Relaxed structures from a DFT study of the aqueous cleavage of the Si-O bond of SiF3-OSi(OH)3 (a cluster model of SiO2) by HF; 4 further explicit waters

They can include metastable forms and fragments. Learned potentials proposed many of the starting structures.

The reactants' complex (4 F, 12 H, 8 O and 2 Si atoms, singlet), relaxed in B3LYP-D4 in a continuum of water:
26
pbc="F F F"
O 1.801 0.992 0.029
Si 0.981 0.728 -1.346
O 2.026 0.932 -2.581
O -0.271 1.737 -1.536
O 0.432 -0.822 -1.314
Si -0.338 -2.189 -1.403
F 0.422 -3.375 -0.68
F -1.817 -2.12 -0.84
F -0.487 -2.649 -2.918
F -0.255 -1.734 1.649
O -2.643 0.935 -0.505
O -1.44 0.3 1.865
O 2.35 -1.104 1.502
O 0.374 2.266 2.034
H 2.089 0.192 0.57
H 1.683 0.971 -3.487
H -1.157 1.489 -1.167
H -0.796 -0.804 1.736
H -3.026 0.178 -0.977
H -3.353 1.595 -0.457
H -1.925 0.503 1.027
H -0.783 1.044 1.983
H 2.834 -1.799 1.029
H 1.428 -1.442 1.59
H 0.982 1.915 1.343
H 0.891 2.262 2.854

The products' complex (4 F, 12 H, 8 O and 2 Si atoms, singlet), relaxed in B3LYP-D4 in a continuum of water:
26
pbc="F F F"
O 2.346 0.977 -1.086
Si 1.998 -0.339 -1.981
O 2.952 -0.481 -3.301
O 0.407 -0.146 -2.388
O 2.292 -1.722 -1.185
Si -1.039 2.255 0.247
F 0.007 2.441 1.485
F 0.222 2.638 -0.847
F -1.853 3.568 -0.265
F -2.279 1.928 1.359
O -1.456 -1.383 0.949
O -2.327 -0.227 3.049
O -1.266 0.765 -0.453
O 1.026 -2.159 1.22
H 1.662 1.674 -0.994
H 2.966 0.246 -3.942
H -0.025 -0.809 -2.948
H -2.413 0.645 2.608
H -0.503 -1.701 1.087
H -1.817 -1.032 1.848
H -3.227 -0.472 3.318
H 1.474 -1.661 1.925
H -1.408 -0.555 0.35
H -0.69 0.522 -1.22
H 1.849 -1.878 -0.318
H 1.101 -3.093 1.481

An intermediate (4 F, 12 H, 8 O and 2 Si atoms, singlet), relaxed in B3LYP-D4 in a continuum of water:
26
pbc="F F F"
O -0.354 1.812 1.611
Si 0.665 0.527 1.725
O 2.099 0.783 1.003
O 0.907 0.299 3.326
O -0.161 -0.669 0.996
Si 0.011 -2.259 0.608
F -1.363 -2.169 -0.424
F 1.371 -2.458 1.582
F -0.759 -3.427 1.441
F 0.907 -2.656 -0.709
O 2.241 -0.241 -1.52
O -2.793 1.537 0.423
O -2.069 0.086 -1.525
O 0.055 1.125 -2.432
H -0.1 2.66 2.004
H 2.22 0.465 0.075
H 1.579 -0.342 3.603
H 0.859 0.62 -2.153
H 3.067 -0.159 -2.022
H 2.052 -1.196 -1.471
H -1.948 1.732 0.896
H -3.149 2.396 0.147
H -1.823 -0.79 -1.122
H 0.071 1.13 -3.402
H -1.196 0.499 -1.912
H -2.391 0.697 -0.748

The products' complex (4 F, 12 H, 8 O and 2 Si atoms, singlet), relaxed in B3LYP-D4 in a continuum of water:
26
pbc="F F F"
O -0.946 -0.915 -2.52
Si -1.429 -1.483 -1.068
O -2.446 -0.457 -0.269
O -2.294 -2.842 -1.347
O -0.132 -1.672 -0.114
Si 2.117 1.1 -1.249
F 2.837 2.334 -2.018
F 2.374 -0.384 -1.863
F 0.746 1.257 -2.231
F 3.401 0.919 -0.202
O 1.121 1.429 0.089
O -1.308 2.004 0.142
O -0.208 -1.179 2.557
O 1.564 0.903 2.477
H -0.335 -0.151 -2.523
H -3.366 -0.384 -0.568
H -1.953 -3.506 -1.966
H -0.198 -1.531 0.862
H 0.099 1.675 0.038
H 1.395 1.228 1.092
H -1.817 1.168 0.005
H -1.582 2.599 -0.574
H -1.083 -0.88 2.858
H 0 -1.947 3.114
H 2.466 0.598 2.666
H 0.977 0.118 2.613

An intermediate (4 F, 12 H, 8 O and 2 Si atoms, singlet), relaxed in B3LYP-D4 in a continuum of water:
26
pbc="F F F"
O -2.076 0.799 -2.283
Si -0.725 0.868 -1.357
O -0.812 2.118 -0.277
O 0.564 1.094 -2.361
O -0.435 -0.443 -0.506
Si -1.192 -1.829 0.158
F -0.984 -2.796 -1.189
F -1.904 -3.065 1.056
F -2.727 -1.3 -0.336
F 0.345 -2.306 0.806
O -1.442 -0.78 1.783
O 2.127 -0.461 1.113
O 0.356 1.216 2.006
O 2.932 0.354 -1.145
H -2.792 0.26 -1.905
H -0.975 3.023 -0.583
H 0.615 1.885 -2.918
H 1.497 -1.226 0.957
H -0.779 -0.061 1.977
H -1.548 -1.311 2.59
H 3.349 -0.358 -1.656
H 1.54 0.273 1.496
H 0.469 1.785 2.784
H -0.007 1.776 1.278
H 2.466 -0.14 0.179
H 2.138 0.625 -1.667

An intermediate (4 F, 12 H, 8 O and 2 Si atoms, singlet), relaxed in B3LYP-D4 in a continuum of water:
26
pbc="F F F"
O -1.27 -1.263 -2.817
Si -1.444 -1.109 -1.204
O -2.37 0.124 -0.718
O -2.191 -2.441 -0.644
O 0.076 -1.006 -0.5
Si 1.579 0.016 -1.071
F 2.856 0.976 -1.541
F 1.911 -1.162 -2.202
F 0.496 0.801 -2.096
F 2.441 -0.749 0.131
O 1.106 1.275 0.211
O 0.232 -1.845 1.877
O 1.149 0.581 2.784
O -1.218 2.518 -0.14
H -0.699 -0.611 -3.254
H -1.978 1.013 -0.538
H -1.903 -3.312 -0.956
H 0.144 -1.38 0.474
H 0.257 1.785 0.076
H 1.16 1.02 1.177
H 0.518 -1.036 2.364
H -0.638 -2.078 2.237
H 0.577 1.134 3.341
H 2.021 0.602 3.212
H -1.234 3.184 -0.847
H -1.579 2.961 0.645
